{"compound": "CaYbCdSb2", "space_group": "Cmc2_1, no. 36", "method": "r2SCAN+rVV10", "mass per unit volume [g/cm^3]": 6.62, "formation energy ΔE_cp relative to the most competing phases [meV/atom]": 29, "cohesive energy (E_coh) [eV atom⁻¹]": 3.20}
{"compound": "LaMg9Pd2", "space_group": "I4_1/amd, no. 141", "method": "r2SCAN", "atomic volume [Å3/atom]": 22}